Calculated properties

We ran r2SCAN+rVV10 on Pca2₁ Hf0.5Zr0.5O2 with 6.25% Er on cation sites, compensated by vacancies on 1.56% of O sites ((001) film, +2% biaxial strain, one Hf15Zr15Er2O63 SQS) and found that its average dynamical charge of Er, Born (transverse) is 3.91 e, its average dynamical charge of Hf, Born (transverse) is 5.21 e, its average dynamical charge of Zr, Born (transverse) is 5.28 e and its average dynamical charge of O, Born (transverse) is -2.62 e.
When monoclinic P21/c ZrO2 with 6.25% cation-site Er doping and 1.56% of O sites vacant for charge compensation (no applied stress, one SQS realization with cell contents Zr30Er2O63) is calculated with r2SCAN+rVV10, the average dynamical charge of Er, Born (transverse) is 3.89 e, the average dynamical charge of Zr, Born (transverse) is 5.26 e and the average dynamical charge of O, Born (transverse) is -2.63 e.